{"formula": "GaScN2", "sg": "P3m1", "case": "on the lattice of InGaN2", "xc": "HSE", "theoretical smallest direct gap [eV]": 3.430}
{"formula": "rock-salt TiC", "case": "at 9 GPa", "xc": "DFT-LDA", "density of states within about 0.2 eV of the Fermi energy [states/eV per atom]": 0.151, "mean Fermi velocity ⟨vF⟩ [10⁵ m/s]": 5.582}